First-principles data

| formula | space group | theory | Ir 5d orbital occupancy per atom | barycentre of the filled part of the Ir 5d band referenced to the Fermi energy [eV] | V 3d orbital occupancy per atom | barycentre of the filled part of the V 3d band referenced to the Fermi energy [eV] | Ga 4s orbital occupancy per atom | barycentre of the filled part of the Ga 4s band referenced to the Fermi energy [eV] |
|---|---|---|---|---|---|---|---|---|
| Ir2VGa | I4/mmm | DFT (r2SCAN) | 8.0 | -3.45 | 3.8 | -2.69 | 1.2 | -8.09 |